Compound & Space group & System & Method & Remark & Result \\
\hline
ordered Sn0.75Ge0.25S0.25Se1.75 & No. 6 & nanosheet, 1 layer & PBE+D3(BJ) & doubtful & electron affinity 5.4 eV \\
Ru3IrO8 & Cmmm & - & GGA-PBE & - & lattice constant a 6.399 Å; lattice constant b 6.399 Å; lattice constant c 6.285 Å \\
iridium oxide & - & slab model of the (100) surface, about 9 Å thick & GGA-PBE & - & work function 6.3 eV \\
CdAs(001) slab & No. 61 & 8.0 Å film & PET-OMAD-S (machine-learned potential) & - & surface energy 0.4 J/m2 \\
ZrTiC2 & P4/mmm & (110) surface, 4.5 Å film & DFT-LDA & doubtful & density of states within about 0.2 eV of the Fermi level 0.100 states/eV per atom \\
InAlSbBi(11-20) slab & No. 160 & 9.2 Å film & GGA-PBE & - & electron affinity 3.8 eV \\
NbV2SnO8 & No. 71 & - & GGA-PBEsol & - & net moment 0.2 μB/atom \\
ordered In0.5Ga0.5AlO3 & No. 146 & substitutional zinc impurity at the gallium site, 1 in 4 & GGA-PBEsol & - & substitution energy 3.0 eV \\